First-principles data

| crystal | space group | case | functional | surface energy [J/m²] |
|---|---|---|---|---|
| Mn4Fe3Al | P4mm | (001) surface | DFT (r2SCAN) | 1.6 |
| (110)-oriented ordered HgSe0.875S0.125 surface | F-43m, no. 216 | - | DFT (r2SCAN) | 0.2 |
| Eu2Zn2As3 | C2/m | (10-1) surface | r2SCAN+rVV10 | 0.7 |
| (001)-oriented Bi8MnAl7B16O48 surface | C2, no. 5 | - | DFT (r2SCAN) | 1.0 |